Crystal, System, Method, Result
β-CSi, "Si-site Cr (Cr_Si), 3C polytype, charge 0, spin 1, about Td symmetry, nucleus: C with 4 Si at 1.89 Å, 3.62 Å from the atom with the most spin, mean of 12 alike", PBEsol on HSE06 geometries, "isotropic HFCC for ¹³C 0.20 MHz; dipolar part of the ¹³C hyperfine interaction, (A∥ − A_iso)/2 0.47 MHz; spin density integrated over the atom's Voronoi cell 0.001 electrons"
diamond (C), "substitutional Zn (Zn_C), charge +1, spin 3/2, about Td symmetry, nucleus: C with 4 C at 1.53 to 1.54 Å, 3.72 Å from the atom with the most spin, mean of 12 alike", HSE06 hybrid DFT, "isotropic HFCC for ¹³C 1.49 MHz; dipolar part of the ¹³C hyperfine interaction, (A∥ − A_iso)/2 0.56 MHz; spin density integrated over the atom's Voronoi cell 0.009 electrons; site-projected net spin of s character (PAW sphere) 0.001 electrons; atomic p spin population ρ_p (PAW sphere) 0.006 electrons"